Simulation summary

GeSi2Se6 (C2/c) was studied in r²SCAN+rVV10 and r²SCAN, where its electron Frohlich coupling equals 0.660, its electron polaron binding equals 21 meV, its electron polaron mass equals 0.59 m_e and its mean longitudinal polar phonon equals 31 meV. Within r²SCAN + SOC, electron transport in SC16 gallium(III) arsenide (remark: The undoped crystal's own electrons and holes change the coefficient by 10 μV/K or more up to 10¹⁸ per cm³ at 300 K, up to 10¹⁹ at 600 K and up to 10¹⁹ at 900 K, and the second set's often at heavier doping and lower temperature too. Those values hang on the gap, and on giving electrons and holes the same relaxation time. r2SCAN can close a real gap) is found to have a highest power factor over relaxation time (300 K) of 9.6 ×10¹⁰ W/(m K² s), a highest power factor over relaxation time (600 K) of 28 ×10¹⁰ W/(m K² s) and a highest power factor over relaxation time (900 K) of 44 ×10¹⁰ W/(m K² s).